First-principles data

Q: What does GGA-PBEsol give for Cr1 Pt1 (No. 123)?
A: The net magnetic moment is 0.00 μB per atom.

Task: estimate the r2SCAN+rVV10 result for O6 Sn1 Zr2 (No. 14).
Answer: density 6.12 g/cm³, energy above competing phases 49 meV/atom and cohesive energy 6.75 eV/atom